Q: What does r2SCAN with HSE06 band edges give for indium incorporated on the zinc sublattice (In_Zn) in ZnPdF6 [R-3, No. 148] (defect formation energy minimized over growth conditions) (remark: further charges may be stable)?
A: The formation energy E_f of the defect with charge +1 for a Fermi level at the top of the valence band is -1.91 eV and the formation energy E_f of the defect with charge 0 for a Fermi level at the top of the valence band is 0.53 eV.

Task: estimate the r2SCAN result for vacancy-mediated beryllium diffusion on the gallium sublattice in zinc-blende GaP (net charge -4) (remark: The guest and the vacancy have formal charges of one sign, so they may repel, and be kept together only by the definition).
Answer: migration barrier for 3D diffusion 2.16 eV and highest transition-state energy among solute hops 2.16 eV

Task: estimate the r2SCAN result for the (001) surface of TiV2N [P4/nmm] (ending in TiN over V).
Answer: surface energy per unit area 1.9 J/m²

Task: estimate the r2SCAN result for a Mn5GeB2(001) slab [I4/mcm, No. 140] (outermost layer half a layer of Ge, subsurface 2 Mn).
Answer: electron work function 4.6 eV

Q: What does HSE06 give for C on O's site in Li5TaO5 [C2/m] (site 2d at 0 0.5 0.5) (remark: further charges may be stable)?
A: The (−/2−) charge transition level above the VBM is 3.13 eV and the (−/2−) charge transition level below the CBM is 2.23 eV.

Q: What does r2SCAN+U give for a disordered solid solution of La0.75Y0.25VO3 [P21/c, No. 14]?
A: The mixing enthalpy is 13.8 meV/atom, the regular-solution coefficient of the mixing energy is 0.369 eV per shared site, the net spin magnetic moment per atom is 0.00 μB per atom, the ρ_calc is 6.25 g/cm^3 and the deviation from Vegard's law, (V − V_Vegard)/V_Vegard is 0.4 %.

Task: estimate the r2SCAN result for a Ga3AlP4(110) slab [I-42m, No. 121] (outermost layer Ga2P2, subsurface GaAlP2 and, on the other side, outermost layer GaAlP2, subsurface Ga2P2).
Answer: mean specific surface energy 0.95 J/m², lowest empty surface level below the bottom of the conduction band 0.48 eV and tensile surface stress averaged over both faces and all in-plane directions 0.6 N/m

Task: estimate the HSE06 result for a disordered solid solution of GaSb0.244As0.756 [F-43m, No. 216].
Answer: theoretical bandgap 1.1 eV

Q: What does r2SCAN with HSE06 band edges give for Al on Zr's site in K2ZrGe2O7 [C2/c]?
A: The PL FWHM (300 K, electron capture, initial charge 0) is 0.75 eV.

Q: What does r2SCAN give for a La2Rh2In(110) slab [P4/mbm, No. 127] (outermost layer Rh, subsurface La2Rh2)?
A: The electron work function is 3.5 eV.

Q: What does r2SCAN with HSE06 band edges give for cerium incorporated on the zirconium sublattice (Ce_Zr) in scheelite-type ZrSiO4?
A: The (0/−) charge transition level above the VBM is 3.71 eV and the (0/−) charge transition level below the CBM is 2.26 eV.

Q: What does HSE06 give for a zirconium-site vacancy next to silicon incorporated on the hafnium sublattice (V_Zr–Si_Hf) in HfZrO4 [Pc, No. 7] (alloy with ordered site occupancy) (remark: the host may rearrange around Si_Hf–v_Zr(-1); Si_Hf–v_Zr can rearrange into a lower defect)?
A: The metastable (−/2−) charge transition level above the VBM is 1.97 eV and the metastable (−/2−) charge transition level below the CBM is 3.61 eV.